Calculated properties

Within HSE06, ordered AlSb0.25P0.75 (#215) (remark: doubtful: it includes the strain energy of another functional's geometry) is found to have an energy of mixing from AlP and AlSb in the F-43m structure of 62.69 meV/atom.